{"formula": "Cu3VS2Te2", "sg": "Cmm2, orthorhombic", "case": "neutral antisite vanadium on the Te sublattice, 32-atom cell, chemical potentials of the pure elements", "xc": "SevenNet-0 (machine-learned potential)", "formation energy [eV]": 3.69}